Simulation summary

r2SCAN meta-GGA gives Se on W's site at the coherent twin boundary on (112) in W (Im-3m) (remark: not checked against measurements) a segregation energy (on the site nearest the fault plane, negative if bound) of -0.253 eV and a segregation energy (on the lowest site near the fault, negative if bound) of -0.675 eV.
PBEsol on r2SCAN geometries predicts that W substituting for Cu at the unstable stacking fault for 1/2[1-10] slip on (110) in cubic Cu (Fm-3m) (remark: not checked against measurements) has a segregation energy (on the site nearest the fault plane, negative if bound) of 0.168 eV and a segregation energy (on the lowest site near the fault, negative if bound) of -0.087 eV.
RPBE on r2SCAN geometries predicts that Ge substituting for Au at the unstable stacking fault for 1/6[11-2] slip on (111) in cubic Au (Fm-3m) (remark: not checked against measurements) has a segregation energy (on the site nearest the fault plane, negative if bound) of -0.039 eV.
r2SCAN meta-GGA predicts that interstitial H at the intrinsic stacking fault on (111) in Ir (Fm-3m) (remark: not checked against measurements) has a segregation energy (on the lowest site in the fault, negative if bound) of -0.018 eV.
PBEsol on rescaled r2SCAN geometries (VASP) predicts that Ru-site Ga at the (111) ISF in cubic Ru (Fm-3m) (remark: not checked against measurements; the reference site may not be converged) has a segregation energy (on the site nearest the fault plane, negative if bound) of 0.401 eV and a segregation energy (on the lowest site near the fault, negative if bound) of -0.073 eV.
r2SCAN meta-GGA gives Nb on Ag's site at the coherent twin boundary on (111) in Ag (Fm-3m) (remark: not checked against measurements) a segregation energy (on the site nearest the fault plane, negative if bound) of 0.041 eV and a segregation energy (on the lowest site near the fault, negative if bound) of 0.010 eV.
PBEsol on r2SCAN geometries predicts that substitutional Sb solute on the Ga site at a coherent (111) twin boundary in cubic GaSb (F-43m) (a rotation twin, charge 0) (remark: not checked against measurements) has a segregation energy (on the site nearest the fault plane, negative if bound) of -0.075 eV and a segregation energy (on the lowest site near the fault, negative if bound) of -0.147 eV.
r2SCAN meta-GGA predicts that Ta substituting for Nb at the unstable stacking fault for 1/2[1-11] slip on (110) in cubic Nb (Im-3m) (remark: not checked against measurements) has a segregation energy (on the site nearest the fault plane, negative if bound) of 0.025 eV, a segregation energy (on the lowest site near the fault, negative if bound) of -0.005 eV and a change in the fault energy per 1% of sites (estimated for a dilute random solution) of 0.8 mJ/m².
RPBE on rescaled rev-vdW-DF2 geometries predicts that Sb in place of one Ti atom 2.2 Å below the Ti(0001) surface (remark: the same calculation in rev-vdW-DF2 missed its lab check on pure metals; magnetic, but relaxed without spin; reference state: magnetic, but relaxed without spin) has a segregation energy (from the like site 4.5 Å deep, negative if this site is favored) of 0.41 eV.
PBEsol on r2SCAN geometries predicts that Ga-site Mn at the (111) ISF in cubic GaN (F-43m) (charge -1) (remark: not checked against measurements) has a segregation energy (on the site nearest the fault plane, negative if bound, from the side of the polar fault on which the guest's energy is lower) of 0.155 eV and a segregation energy (on the lowest site near the fault, negative if bound, from the side of the polar fault on which the guest's energy is lower) of 0.001 eV.
BEEF-vdW on rescaled rev-vdW-DF2 geometries predicts that Hf in place of one Ni atom in the top plane of the Ni-terminated δ-Ni2Si(100) surface (axes b < a < c) (remark: the same calculation in rev-vdW-DF2 missed its lab check on pure metals) has a segregation energy (from the like site 4.4 Å deep, negative if this site is favored) of -0.22 eV.
HSE06 on r2SCAN geometries predicts that substitutional Ga solute on the Al site at the (0001) growth fault (I1) in hexagonal AlN (P63mc) (charge 0) (remark: not checked against measurements) has a segregation energy (on the site nearest the fault plane, negative if bound) of -0.023 eV and a segregation energy (on the lowest site near the fault, negative if bound) of -0.055 eV.